Simulation summary

Calculations on gamma-cesium lead triiodide with r2SCAN yield a computed energy band gap of 2.88 eV.